Crystal  Space group  Case  Theory  Result  measured
ScAlCO  R3̄m, No. 166  -  G₀W₀@r²SCAN  calculated difference between the direct and fundamental G0W0 band gaps without excitonic effects 1.32 eV  -
Na2Ni3S4  Fmmm  -  r²SCAN, of the electrons alone, at long wavelengths  index of refraction 2.824; linear birefringence 0.447  -
1T-zirconium disulphide  -  -  G₀W₀@r²SCAN  G0W0-corrected r2SCAN minimum direct band gap 2.62 eV; r2SCAN-based G0W0 direct–fundamental gap difference 0.67 eV  -
CoGe (cobalt monogermanide)  P6̄2m, No. 189  -  r²SCAN  magnetic moment 0.0 μ_B/atom  -
YCoAlSi  Cmcm  wavelength: 633, thickness: 10  PBEsol, from the optical spectrum  Drude plasma energy ħω_p 4.49 eV  -
Ca₃NiPt₂Cd₃  P6̄2m, No. 189  -  r²SCAN  volume per atom 21 Å^3/atom  -
rutile-type zirconium(IV) oxide  -  temperature: 300  Boltzmann equation in PBEsol  PBEsol-BTE ⟨κ_lat⟩ at 300 K 16.99 W/mK  ZrO2 (phase not stated): thermal conductivity = 2 W/(m K) (typical value)
Na₄HgTlSb  R3m, No. 160  -  r²SCAN  density ρ 5.26 g/cm^3; formation energy ΔE_cp relative to the most competing phases 60 meV per atom; cohesive energy of the solid 1.70 eV atom⁻¹; DOS at E_F 0.28 per eV per atom  -
Sc₂H₃  Pm3̄m, No. 221  -  r²SCAN  ΔH_f -0.3 eV atom⁻¹  -
MgZr  Pm-3m  -  r²SCAN  ΔH_f 0.1 eV atom⁻¹  -
CuMg₃O₄  Cmmm, No. 65  -  r²SCAN  ΔH_f -2.4 eV atom⁻¹  -
Ti3Si  Pm-3m  -  GGA-PBE  volume per atom 16 Å^3/atom  -